DFT results

Crystal  Space group  Case  Functional  Result
ScNbCo4  F-43m  -1% biaxial strain in the (110) plane  PET-OMat-S (machine-learned potential)  strain energy Es 2.536 meV/atom; average of the two in-plane principal stresses (tension taken as positive) -3.180 GPa
NaCl-type magnesium selenide  -  under biaxial strain of -2% in the (001) plane  PET-OMAD-S (machine-learned potential)  strain energy Es 7.701 meV/atom; average of the two in-plane principal stresses (tension taken as positive) -3.217 GPa
gamma-gallium(II) selenide  -  uniaxially strained by -2% along [1-100]  LDA  strain energy Es 2.843 meV/atom; σ (uniaxial, tension positive) -1.877 GPa
YScAlN3  P3m1  +2.4% uniaxial strain along [1-100]  r²SCAN  strain energy Es 4.909 meV/atom; σ (uniaxial, tension positive) 5.671 GPa
rock-salt PbSe  Fm-3m  -1.2% uniaxial strain along [111]  rSCAN  strain energy Es 0.661 meV/atom; σ (uniaxial, tension positive) -0.583 GPa
Ca3 S2 Te1  P-3m1, no. 164  under biaxial strain of -2.25% in the (0001) plane  PET-OMat-S (machine-learned potential)  strain energy Es 8.056 meV/atom; average of the two in-plane principal stresses (tension taken as positive) -2.273 GPa
gold monosulfide  C2/m, no. 12  -2.25% (100) biaxial strain, out-of-plane dimension fixed  r2SCAN+D3(BJ)  strain energy Es 8.523 meV/atom; average of the two in-plane principal stresses (tension taken as positive) -2.856 GPa
BaMg2O3  Immm  -2.25% biaxial strain in the (010) plane  GGA-PBEsol  strain energy Es 9.247 meV/atom; average of the two in-plane principal stresses (tension taken as positive) -5.170 GPa
Ge3 Sn1  P-4m2, no. 115  under biaxial strain of +1% in the (001) plane  PET-OMAD-S (machine-learned potential)  strain energy Es 1.272 meV/atom; average of the two in-plane principal stresses (tension taken as positive) 0.800 GPa
Sb4Se4TeS  P2/m  -1% biaxial strain in the (001) plane  rVV10  strain energy Es 1.437 meV/atom; average of the two in-plane principal stresses (tension taken as positive) -0.813 GPa
Al1 P1 Si1  P3m1, no. 156  uniaxially strained by -1.5% along [0001]  GGA-PBEsol  strain energy Es 2.286 meV/atom; σ (uniaxial, tension positive) -2.380 GPa
Ag1 K1 O2  C2/c, no. 15  under biaxial strain of +0.5% in the (001) plane  AM05  strain energy Es 0.148 meV/atom; average of the two in-plane principal stresses (tension taken as positive) 0.237 GPa